At the PBEsol level, B2 NiMn (at 20 GPa) shows a Drude plasma energy (along c) of 6.183 eV, a resistivity times mean free path, ρλ (mean over directions) of 6.837 10⁻¹⁶ Ω m², a resistivity times mean free path, ρλ (in the basal plane) of 7.211 10⁻¹⁶ Ω m² and a resistivity times mean free path, ρλ (along c) of 6.195 10⁻¹⁶ Ω m².